Simulation summary

crystal  space group  method  result
Cr-Pd-Cu compound CrPd14Cu  P4/mmm  r2SCAN meta-GGA  resistivity times mean free path along worst axis 9.06 ×10⁻¹⁶ Ω m²; spin polarisation of current 1 %
Ni-Rh-Ir compound Ni3Rh2Ir2  C2/m  r2SCAN meta-GGA  resistivity times mean free path along worst axis 10.2 ×10⁻¹⁶ Ω m²; spin polarisation of current -28 %
La3MgPt8  R3m  r2SCAN meta-GGA  resistivity times mean free path along worst axis 27.9 ×10⁻¹⁶ Ω m²
La-Co-Ga compound La2CoGa  Cmcm  r2SCAN meta-GGA  resistivity times mean free path along worst axis 24.9 ×10⁻¹⁶ Ω m²